We ran r2SCAN+U on SnMoF₅ in C2/c and found that its average spin moment per Mo atom including induced moments is 3 Bohr magnetons.

When C₅H₄MgN₂O₅ in P2₁ is calculated with r2SCAN+rVV10, the pressure coefficient of the band gap dE_g/dP is -42.3 meV/GPa, the calculated ∂E_g/∂(ln V) is 1.49 eV, the calculated slope of the minimum direct gap vs. ln(V/V_0) is 1.09 eV and the bulk modulus B is 35.2 GPa.